optB86b-vdW run on intermetallic Y2Rh2Zn (No. 71) finished: DOS within ~0.2 eV of EF = 0.527 states/eV per atom
DFT (PBEsol) run on yttrium platinum nickel germanide Y2Pt3NiGe4 (No. 21), La(Y) center, site fraction 1/6 finished: DOS within ~0.4 eV of EF = 0.542 states/eV per atom
EAM (force field) run on intermetallic Zr4CoNi (No. 67) finished: cell volume per atom = 18.0 A^3/atom
DFT (PBEsol) run on UAsSb (No. 129) finished: DOS within ~0.4 eV of EF = 1.930 states/eV per atom, largest local magnetic moment (spin contribution) = 1.593 μB
HSE06 hybrid DFT run on zirconium titanium niobium nitride Zr2Ti4NbN7 (No. 166), O(N) center (site 2 of 4), O doping level: 14.3% finished: DOS within ~0.4 eV of EF = 0.332 states/eV per atom
DFT (PBEsol) run on Mg2CaAsSb(11-20) (No. 156), d_slab = 6.7 Å finished: VBM depth below vacuum = 4.50 eV
r2SCAN meta-GGA run on Co2CaSiP(100) (No. 107), d_slab = 3.8 Å finished: DOS within ~0.2 eV of EF = 0.675 states/eV per atom
HSE06 hybrid DFT run on VMoSb4 (Cm), Nb substituting for Mo, 1 in 6 finished: DOS within ~0.4 eV of EF = 0.298 states/eV per atom
DFT (PBEsol) run on intermetallic LaYAgAl (No. 99) (remark: without LO-TO splitting) finished: highest optical phonon frequency at Γ = 229 1/cm
DFT-LDA run on AlCa2GeP (No. 11) (remark: doubtful: it includes the strain energy of another functional's geometry) finished: ΔEf = -0.80 eV atom⁻¹
r2SCAN+SOC run on Ca8Pt5Au (I-4), neutral Ca vacancy (site 1 of 2), 28-atom cell, from the pure elements (remark: doubtful: it includes the strain energy of another functional's geometry) finished: defect formation energy = 1.52 eV
DFT (PBEsol) run on ruthenium cobalt nickel silicide RuCoNi6Si8 (No. 6), Al(Si) center (site 7 of 8), site fraction 1/16 finished: DOS within ~0.4 eV of EF = 0.286 states/eV per atom
r2SCAN meta-GGA run on radium oxide RaO (No. 194), (11-20) surface plane, d_slab = 15.5 Å finished: CBM depth below vacuum = 0.74 eV
HLE17 run on Zn2SiO4(100) (No. 121), d_slab = 11.8 Å finished: VBM depth below vacuum = 9.37 eV
r2SCAN meta-GGA run on YSc2Al3N6 (P-3m1), neutral Sc vacancy, 48-atom cell (remark: doubtful: the moment doesn't fit the electron count, so bands are partly filled on this k-mesh) finished: theoretical widest DOS gap near the Fermi level EF = 0.409 eV, theoretical energy of the lowest unoccupied state relative to the highest occupied state = 0.000 eV
evGW@r2SCAN run on magnesium cadmium zinc telluride MgCdZn2Te4 (No. 160) finished: theoretical widest DOS gap near the Fermi level EF = 2.238 eV, theoretical energy of the lowest unoccupied state relative to the highest occupied state = 2.238 eV
DFT (PBEsol) run on Zn4Be2SSe5 (No. 156), S(Se)× center (site 4 of 5), 48-atom supercell, referenced to the pure elements finished: defect formation energy = -0.46 eV
HSE06 hybrid DFT run on PbCd3Se2Te2 (Amm2), (010) surface, 5.0 Å film finished: CBM depth below vacuum = 3.98 eV
r2SCAN meta-GGA run on intermetallic V2Pt9Au (No. 123), Ni(Pt) center (site 4 of 4), site fraction 1/18 (remark: doubtful) finished: substitution energy E_sub = 0.20 eV
r2SCAN meta-GGA run on neptunium oxide NpO2 (No. 225), (110) surface plane, d_slab = 3.8 Å finished: largest local magnetic moment (spin contribution) = 2.997 μB
DFT (PBEsol) run on intermetallic Sc6IrAg5(010) (No. 65), d_slab = 7.1 Å finished: E_vac − EF = 3.72 eV
GAM run on yttrium ruthenium silver carbide Y2RuAgC (No. 123), Cd(Ag) center, site fraction 1/6 (remark: doubtful: it includes the strain energy of another functional's geometry) finished: substitution energy E_sub = -0.21 eV
r2SCAN+SOC run on intermetallic Sc2AuAl3 (No. 166), Pd(Au) center, site fraction 1/8 finished: substitution energy E_sub = -0.42 eV
optB88-vdW run on strontium rhodium arsenide SrRhAs (No. 198), (001) surface plane, d_slab = 9.7 Å (remark: doubtful: it includes the strain energy of another functional's geometry) finished: E_surf = 1.08 J/m²